{"formula": "hydroxylated monoclinic ZrO2(-111), with 4.5 bridging OH per nm²", "case": "O atom (in C12H10Co2O6; bonded to C; one of 5 alike) of reacted dicobalt hexacarbonyl tert-butylacetylene (rearranged), coverage 0.75 per nm²", "xc": "r²SCAN on r²SCAN+rVV10 geometries", "remark": "other products may be lower", "Bader atomic charge q(O) in the electronic ground state [e]": -1.17, "spread of initial-state O 1s binding-energy shifts over like sites (maximum minus minimum) [eV]": 0.54}
{"formula": "monoclinic hafnium oxide", "sg": "#14", "case": "aluminum dopant on a hafnium site complexed with a niobium dopant on a hafnium site, charge state 0", "xc": "r²SCAN", "Bader partial charge q on one oxygen atom lying 1.0 Å from the defect center [e]": -1.33, "Bader partial charge q on one oxygen atom lying 1.7 Å from the defect center [e]": -1.23, "Bader partial charge q on one oxygen atom lying 2.4 Å from the defect center [e]": -1.43, "Bader partial charge q on one oxygen atom lying 2.5 Å from the defect center [e]": -1.23, "Bader partial charge q on one oxygen atom lying 2.7 Å from the defect center [e]": -1.43, "O QTAIM charge (single atom, 2.9 Å from the defect centre, lower-valued of 2 site types there) [e]": -1.39}
{"formula": "low-cristobalite SiO2 (101) facet terminated by single silanols at 4.9/nm²", "case": "O atom (in C6H18N3O3Zr; bonded to 2 O; accepting an H bond from O) of the adsorbed product of the step O-Zr(NMe2)3* + O3 → O-Zr(NMe2)2(NMeCH2-OOOH)* (earlier: Zr(NMe2)4 binds at O-H and loses NMe2 as HNMe2), areal coverage of 0.61 per square nanometer", "xc": "r²SCAN on r²SCAN+rVV10 geometries", "remark": "the product may have lower forms", "Bader atomic charge q(O) in the electronic ground state [e]": -0.10}
{"formula": "beta-gallium oxide", "sg": "#12", "case": "calcium dopant on a gallium site complexed with a zirconium dopant on a gallium site, charge state 0, at the Ga site coordinated by 6 O at 1.94–2.07 Å", "xc": "r²SCAN", "Bader partial charge q on one oxygen atom lying 1.4 Å from the defect center [e]": -1.31, "Bader partial charge q on one oxygen atom lying 1.6 Å from the defect center [e]": -1.34, "avg. Bader charge (2 O sites, 2.6 Å from defect center) [e]": -1.33, "avg. Bader charge (2 O sites, 2.7 Å from defect center) [e]": -1.33, "Bader partial charge q on one oxygen atom lying 3.4 Å from the defect center [e]": -1.31, "Bader partial charge q on one oxygen atom lying 3.5 Å from the defect center [e]": -1.34}
{"formula": "hafnon (hafnium silicate)", "case": "fluorine dopant on an oxygen site complexed with a missing oxygen atom, charge -1, atom: O with 1 Si at 1.75 Å and 2 Hf at 2.10 to 2.21 Å, 4.8 Å from the defect", "xc": "r²SCAN", "ground-state q_Bader(O) [e]": -1.43, "O Bader charge variation ΔQ with respect to the perfect lattice [e]": 0.05}
{"formula": "HfZrO4 (HZO)", "sg": "#7", "case": "carbon dopant on an oxygen site complexed with an yttrium dopant on a zirconium site, ferroelectric orthorhombic phase with alternating (001) planes of Hf and Zr, q = -1, at the O site neighboring 2 Hf at 2.13–2.25 Å and 2 Zr at 2.13–2.26 Å", "xc": "r²SCAN", "Bader partial charge q on one oxygen atom lying 2.8 Å from the defect center [e]": -1.35, "Bader partial charge q on one hafnium atom lying 2.9 Å from the defect center [e]": 2.56, "Bader partial charge q on one oxygen atom lying 2.9 Å from the defect center [e]": -1.36, "Bader partial charge q on one oxygen atom lying 3.0 Å from the defect center [e]": -1.33, "Bader partial charge q on one oxygen atom lying 3.1 Å from the defect center [e]": -1.31, "Bader partial charge q on one oxygen atom lying 3.2 Å from the defect center [e]": -1.33}
{"formula": "anatase titanium dioxide", "case": "magnesium dopant on a titanium site complexed with an yttrium dopant on a titanium site, charge -1, atom: O with 1 O at 1.49 Å, 1 Mg at 1.98 Å, 1 Ti at 2.02 Å and 1 Y at 2.25 Å, 2.0 Å from the defect", "xc": "r²SCAN", "ground-state q_Bader(O) [e]": -0.77, "O Bader charge variation ΔQ with respect to the perfect lattice [e]": 0.39}
{"formula": "α-alumina", "sg": "#167", "case": "carbon dopant on an oxygen site complexed with a copper interstitial defect, charge state -1", "xc": "r²SCAN", "Bader partial charge q on one oxygen atom lying 3.6 Å from the defect center [e]": -1.69}